## Zr2Nb2C3 (space group C2/m), (31-1) facet
r2SCAN results
r²SCAN adsorption energy of CO: -2.389 eV

## Fe3Pd8 (space group I4/mmm), (001) facet, slab: large
r2SCAN results
r²SCAN adsorption energy of CO: -1.219 eV

## Mg2Ir5GeB2 (space group P4/mbm), (110) facet
r2SCAN results
r²SCAN adsorption energy of CO: -1.763 eV

## CaTi2N3 (space group Immm), (010) surface
r2SCAN results
r²SCAN adsorption energy of CO: -1.318 eV

## TaNi2Al5 (space group I4/mmm), (114) facet
r2SCAN results
r²SCAN adsorption energy of CO: -2.02 eV

## SrPd4Si2 (space group P42/mnm)
r2SCAN results
remark: −1.39 eV on another face
r²SCAN adsorption energy of CO: -1.686 eV

## trititanium pentoxide (space group Cmcm), (001) facet, slab: large
r2SCAN results
r²SCAN adsorption energy of CO: -1.124 eV

## rock-salt titanium nitride (space group Fm-3m), (100) facet, slab: large
r2SCAN results
r²SCAN adsorption energy of CO: -0.749 eV